Formula; Space group; Functional; Volume [Å³ per atom]
Mn2BrCl4; Fdd2, no. 43; r²SCAN+U+rVV10; 24
Zr5Sb3; Pnma, no. 62; DFT (r2SCAN); 23
Au2NiBa8; C2/m, no. 12; DFT (r2SCAN); 48
La3(TeO6)(BO3); P63; DFT (r2SCAN); 14
ZnPd2Ti; Fm-3m, no. 225; DFT (r2SCAN); 15
SrEuCN2Cl2; Cm, no. 8; DFT (r2SCAN); 21
CaCs4Ge3Br12; Im-3m, no. 229; r²SCAN+rVV10; 34
ClF; P21/c; r²SCAN+rVV10; 18